tetragonal PrVO$_{4}$ (space group I4$_{1}$/amd), at 600 kelvin by DFT (r2SCAN) → lattice thermal conductivity κ$_{L}$ of an individual 100 nm crystallite along the a axis 3.3 W/m·K, κ$_{L}$ along b in a single 100 nm grain 3.3 W/m·K, phonon thermal conductivity in the c direction inside one 100 nm grain 4.3 W/m·K